Simulation summary

Within rev-vdW-DF2, AlI3 adsorbed on Al-terminated γ-TiAl(110) precovered with 17.5 Al per nm² (in-plane cell area 1.37 nm²) (remark: this method missed its lab check on clean surfaces) is found to have an energy of adsorption (negative = exothermic) of -1.80 eV.

Within GGA-PBEsol, the band of the twist of CH2 bonded to C and three Mo (mixed with the twist of CH2 bonded to C and two Mo; one mode per cell) at the reacting site after the step Et* → CH2=CH2* + H* (earlier: Et is adsorbed alone) on pristine Mo(110) slab (in-plane cell area of 1.1 nm²) (remark: such values missed their lab check in r2SCAN+rVV10; the product may have lower forms) is found to have a harmonic frequency of 819 1/cm.

Within LAK on r2SCAN geometries, a Ga atom (bonded to 5 O at 1.90 to 1.99 Å) in amorphous InGaO_x (In/Ga = 1/2) (quenched, defect-free, sample ID 6) (remark: such values missed their lab check; a learned potential made the glass) is found to have a ⁷¹Ga C_Q of 19.2 MHz.

Within TASK, O-vacancy defect near the interface of an amorphous HfO2 film on amorphous SiO2 (distance from interface 1 into the amorphous SiO2: 0.8 Å) (remark: one site in one model; a metastable level in HSE06; a nearby site is lower; a lower state of another sort isn't counted; the same calculation in HSE06 missed its lab check) is found to have an E(+2/+1) − E_V, with E_V of amorphous HfO2 of 1.91 eV.

W on Al's site in alpha-Al2O3 in R-3c (in the growth that favours it most, with chemical potentials relative to the elements of 0 eV for W and -3.49 eV for Al) was studied in r2SCAN with HSE06 band edges (remark: an unsure finite-size correction; not checked against measurements), where its E_form at the VBM (q = +3) equals -6.61 eV.

Off-center substitutional C on the Ni site in NiSi in Pnma (MnP-type structure, 96-site supercell) was studied in r²SCAN (remark: not checked against measurements), where its energy preference over C substituting on the Si sublattice, under Si-rich conditions equals 0.79 eV and its site preference energy favouring this site over interstitial C, under Si-rich conditions equals 0.66 eV.

A Zn atom (neighbours O at 1.91, 1.97 and 2.03 Å; H at 1.66 Å; nearest metal Zn at 2.83 Å; 1.66 Å from the defect) at an O vacancy holding one H (charge +1; as H on metal; the missing O was bonded to 4 Zn; nearest metals Zn at 1.7 Å, Zn at 1.9 Å, Zn at 2.1 Å, Zn at 2.4 Å and Zn at 3.4 Å) in amorphous GaZnO_x (Ga/Zn = 1/2) was studied in LAK on r2SCAN geometries (remark: such values missed their lab check; a learned potential made the glass; the sign means little, as η is near 1), where its C_Q (e²qQ/h) of ⁶⁷Zn equals 15.7 MHz and its electric-field-gradient (EFG) asymmetry η equals 0.92.

[Sc(C2H5O7P2)(H2O)4](aq) (pentagonal bipyramidal, singlet, ligand bound by 3 phosphoryl O, protonated at alcohol O and phosphoryl O; ligand, in any protonation state: 1-hydroxyethane-1,1-diphosphonate) was studied in B3LYP-D4/C-PCM with no outer waters, where its highest harmonic vibrational frequency equals 3839 1/cm.

Within r2SCAN+rVV10, sphalerite-structure GaN:(Li,P) with 4.17 at.% Li and 4.17 at.% P relative to all cations (fully relaxed, single Ga44Li2P2N48 SQS) is found to have an effective coordination number of N of 3.8 and a mean interatomic distance from N to its bonded neighbors of 1.916 Å.

The Sr–vacancy complex (Sr_{Hf}–Vac_{O}) in ordered Hf0.5Zr0.5O2 in Pc (polar orthorhombic phase, Hf and Zr in alternate (001) planes, charge +1, spin 1/2, on the O site with 2 Hf and 1 Zr at a mean 2.11 Å, about C1 symmetry, nucleus: Hf with 8 O at 2.05 to 2.83 Å, 2.83 Å from the atom with the most spin) was studied in DD-PBE0 on HSE06 geometries (remark: this charge is never the stable one; the isotropic part lacks core polarization), where its ¹⁷⁷Hf Fermi contact hyperfine interaction equals -8.63 MHz and its ¹⁷⁷Hf dipolar HFC A_dip (A∥ = A_iso + 2A_dip) equals -0.39 MHz.

Within r2SCAN+rVV10, the reaction Si-H + HBr → Si-Br + H2 of one molecule with one Si-H bond in amorphous Si:H at 10 at.% H concentration (cell composition H12Si108) (at one 1.5 Å bond picked as typical, with the attacked Si bonded to H at 1.50, Si at 2.38, Si at 2.39 and Si at 2.41 Å, and the leaving H to 1 Si, with the molecule beside it, before it reacts) (remark: a learned potential made the glass) is found to have an attacked-Si Bader charge of 0.38 e, a Bader charge q(H) of the leaving atom of -0.59 e, a QTAIM charge of the molecule's Br atom of -0.31 e and a q_Bader(transferred H) of 0.21 e.

Within HSE, interstitial H near the interface of SiO2 on the polar faces of GaN (1.5 Å into the amorphous SiO2 from interface 1, the Ga face, (0001), of GaN against SiO2, bonded to 1 O at charge +1, bonded to 1 Ga at charge -1) (remark: one site in one model) is found to have a net spin magnetic moment in charge state +1 of 0.00 Bohr magnetons, a shortest bond length of the H atom, to O, charge state +1 of 0.978 Å and an atomic charge of H in the intrinsic atomic orbital basis, charge state +1 of 0.43 e.

Within HSE, interstitial Ru in rhombohedral BaTiO3 in R3m (remark: a lower state may be missing; less sure for a partly filled d or f shell; the host's gap is unsure; this method missed its lab check) is found to have a (4+/3+) transition level above the valence band of 1.06 eV, a (4+/3+) transition level below the conduction band of 3.09 eV, a (3+/2+) triple donor level above the valence band of 2.13 eV, a (3+/2+) triple donor level below the conduction band of 2.03 eV, a (2+/+) double donor level above the valence band of 2.39 eV and a (2+/+) double donor level below the conduction band of 1.77 eV.

Within r2SCAN+rVV10, cubic zinc-blende ZnO with 16.7% of the cations substituted by Ca (fully relaxed, single Zn40Ca8O48 SQS) (remark: not checked against measurements) is found to have an energy above the wurtzite phase of 33.3 meV per formula unit.

Within GGA-PBEsol, the band of the antisymmetric Mo-F stretch of F bonded to Hf and Mo (one mode per cell) at the reacting site after the step MoF6 → MoF5* + F* on adsorbate-free (-111) face of monoclinic-phase HfO2 (in-plane cell area of 1.3 nm²) (remark: not checked against measurements; other bonds also changed, which the equation doesn't show; the product may have lower forms; less sure, as it couples to atoms that were held) is found to have an infrared intensity per cell for polarization perpendicular to the surface of 1.2 km/mol.

Within r2SCAN on r2SCAN+rVV10 geometries, a freestanding (0001)-oriented α-Al2O3 (corundum structure, R-3c) film 7 cation layers thick (2×2 periodicity, unpassivated, La substituted for Al at 1 per 78 Å² cell in cation layer 2 from the surface, orientation indexed to a = 4.8 Å, b = 4.8 Å, c = 13.0 Å) (remark: not checked against measurements) is found to have a solution energy (taking up hexagonal La2O3 and giving off corundum) of 2.902 eV per La and a change in vacuum-level offset upon doping (face nearer the dopants minus far face) of -1.02 eV.

A substitutional Re impurity at the Ti site (Re_{Ti}) in tetragonal O3SrTi in I4/mcm (M_tot = 2 μ_B at q = +1, M_tot = 3 μ_B at q = 0) was studied in HISS (remark: depends on the cell's size; may include a distortion of the host itself; such values missed their lab check), where its E(q = +1, R_eq of q = 0) − E(q = +1, R_eq of q = +1) equals 1.05 eV, its Huang–Rhys factor S for relaxation in charge state +1 from the geometry of charge state 0 equals 18, its ħΩ (charge +1, +1/0 configuration coordinate) equals 50 meV, its E(q = 0, R_eq of q = +1) − E(q = 0, R_eq of q = 0) equals 1.02 eV, its Huang–Rhys factor S for relaxation in charge state 0 from the geometry of charge state +1 equals 17 and its ħΩ (charge 0, +1/0 configuration coordinate) equals 50 meV.

Within r²SCAN, a substitutional Mo impurity at the In site (Mo_{In}) in ordered In0.25Al0.75P in P-43m (ordered alloy) is found to have a d_min(Mo–P), q = +1 of 2.40 Å, a Δr(Mo) from the lattice site, q = +1 of 0.01 Å, a d_min(Mo–P), q = -1 of 2.38 Å and a Δr(Mo) from the lattice site, q = -1 of 0.01 Å.

Within r²SCAN, vanadium (V, which isn't a vacancy) on La's site in hexagonal La2O3 in P-3m1 (net spin 3 μB at charge -1 and 4 μB at charge -2, in a metastable form at charge -1) (remark: it has rearranged away from the named sites; this method missed its lab check) is found to have a (-/2-) double acceptor level above the valence band of 3.91 eV and a (-/2-) double acceptor level below the conduction band of 0.32 eV.

Within HISS, a substitutional Zn impurity at the Ti site (Zn_{Ti}) in anatase (O2Ti) (M_tot = 1 μ_B at q = +1, M_tot = 0 μ_B at q = 0) (remark: the same atoms are lower as another defect; this method missed its lab check) is found to have a (+/0) donor level above the valence band of 1.50 eV and a donor ionization energy (+/0) of 2.96 eV.

Within rev-vdW-DF2//r2SCAN+rVV10, the removal of one surface atom as GeH(g) on Ge(100)-(2×1) with mixed OH/H termination, one OH and one H on every dimer, all OH on a common side of the row (surface area of 1.28 nm² per cell) (remark: not checked against measurements; an upper bound) is found to have a ΔE_rem (minimum over sites found, any ligands supplied by the surface) of 4.88 eV.

Within r²SCAN, orthorhombic antipolar ZrO2 (space group No. 61, Pbca) containing gallium on 3.12% and vanadium on 3.12% of its cation sites (fully relaxed, single Zr30GaVO64 SQS) (remark: not checked against measurements) is found to have a pseudocubic lattice parameter, shortest axis of 5.031 Å, an intermediate pseudocubic lattice parameter of 5.085 Å and a max(a_pc, b_pc, c_pc) of 5.246 Å.

Within RPBE//rev-vdW-DF2, Ni(CH2CHCH2) on SiCl-precovered (8.6 nm⁻²) Ni-terminated δ-Ni2Si(100), b<a<c (in-plane cell area 1.05 nm²) (remark: the same calculation in rev-vdW-DF2 missed its lab check on clean surfaces; the layer rearranges into a lower form than its reference) is found to have an energy of formation from Ni(s), CH4(g) and H2(g) of 4.49 eV.

Within harmonic transition-state theory on RPBE//rev-vdW-DF2, the elementary step HBr* → Br* + H* on the Al-terminated Al3Ti(110) surface bearing 8.6 pre-adsorbed Br per nm² (in-plane cell area 1.4 nm²) (remark: the surface itself rearranges; the layer rearranges into a lower form than its reference; the layer has a lower arrangement that the search missed; counts from the reactant's rearranged layer; may include a further rebuilding of the surface) is found to have a lg(k_fwd/s⁻¹) at 200 °C of -4.3, a lg(k_fwd/s⁻¹) at 300 °C of -1.6 and a lg(k_fwd/s⁻¹) at 400 °C of 0.3.

Within GGA-PBEsol, wurtzite GaN with Ca on 25% of the cation sites and Nb on 12.5% of the cation sites (stress-free, one quasi-random Ga30Ca12Nb6N48 cell, uniform polarization reversal through the layered hexagonal structure) (remark: the same calculation in r2SCAN+rVV10 missed its lab check; real films switch at far lower fields) is found to have a homogeneous-switching coercive field from the path's steepest slope, forward of 19.4 MV/cm and a backward-switching intrinsic E_c, from the steepest gradient of the energy–polarization path of 19.9 MV/cm.

A substitutional Cr impurity at the In site (Cr_{In}) in ordered In0.25Al0.75As in P-43m (ordered alloy) was studied in HSE (remark: this method missed its lab check on levels), where its zero-phonon transition energy for electron capture by the q = 0 defect equals 1.21 eV, its lattice relaxation energy for electron capture by the 0 charge state equals 0.19 eV, its average phonon energy ⟨ħω⟩ for electron trapping at a defect of charge 0 equals 31 meV, its HR factor S, lower limit (e⁻ capture, charge state 0) equals 6.1, its classical energy barrier to non-radiative electron capture by the defect in charge state 0 equals 1.38 eV and its PL band maximum ħω_max for radiative capture of a CBM electron in charge state 0 equals 1.02 eV.

Within r²SCAN, the Ca–Cd complex (Ca_{Ga}–Cd_{Ga}) in GaN (overall spin moment 1 μB when the defect charge is -1, 0 μB when it is -2, metastable arrangement when it is -2) (remark: the pair isn't bound at some charges; such barriers missed their lab check, and real ones can be far lower) is found to have a classical electron-capture energy barrier from the crossing of the configuration-coordinate curves, initial charge -1 of 0.52 eV, a non-radiative electron-capture barrier by Marcus theory, starting from charge state -1 of 0.73 eV and a Marcus activation energy for hole capture by the defect in charge state -2 of 0.20 eV.

Within r²SCAN, a substitutional vanadium impurity at the Ge site in rutile GeO2 in P4_2/mnm (M_tot = 1 μ_B at q = 0, M_tot = 2 μ_B at q = -1) (remark: such values missed their lab check) is found to have a full width at half maximum of the emission band at 0 K for hole capture at charge -1 of 0.60 eV.

The reaction NH3(g) + H* → NH2* + H2(g) (exchange with a surface group; the two bonds swap partners) at a surface Si atom on (11-20) face of 4H-SiC terminated by hydrogen (in-plane supercell area of 1.07 nm²) was studied in r2SCAN+rVV10, where its TS bond length of the new N-Si bond equals 1.93 Å, its H–H separation in the transition state (bond formed in the reaction) equals 1.02 Å, its saddle-point distance R(N···H) of the bond broken in the reaction equals 1.26 Å, its saddle-point distance R(Si···H) of the bond broken in the reaction equals 1.78 Å and its lower bound for the imaginary frequency ν‡ at the saddle point equals 1263 1/cm.

Within HISS, interstitial O near the interface of amorphous SiO2 on amorphous InGaZnO4 (1.8 Å into the amorphous SiO2 from interface 1, bonded to 2 Si at charge +2, bonded to 2 Si at charge -2) (remark: one site in one model; a metastable level in HSE06; includes a wider rearrangement of the stack; the defect moves or rebonds away from this site; not converged with the cell's size; the same calculation in HSE06 missed its lab check) is found to have an E(+1/0) − E_V, with E_V of amorphous InGaZnO4 of 1.14 eV.

Within r2SCAN+rVV10, layered hexagonal Al0.75Sc0.25N, held flat, with Hf substituted on 6.25% of cation sites and 2.08% of cation sites left vacant for charge compensation (lattice-matched in plane to wurtzite (0001), biaxially strained by +2%, one SQS supercell (Al32Sc12Hf3N48)) (remark: not checked against measurements) is found to have an a-axis length of 3.339 Å and a lattice constant c of 4.402 Å.

Within r2SCAN molecular dynamics, one impact of a neutral 25 eV F atom on clean Si(100)-p(2×2) with buckled dimers (projectile launched perpendicular to the surface, aimed to miss top-layer silicon by 1.79 Å and silicon 1.4 Å deep by 0.84 Å, 0 K substrate, depths taken from the highest host atom, negative above it) (remark: one trajectory, not a mean) is found to have a depth of the incident particle at 22.6 fs of 0.77 Å, a depth of the incident particle at 24 fs of 0.93 Å, a depth of the incident particle at 62.9 fs of 3.23 Å, a depth of the incident particle at 183.7 fs of 5.39 Å, a depth of the incident particle at 401.8 fs of 4.34 Å and a depth of the incident particle at 560.2 fs of 3.61 Å.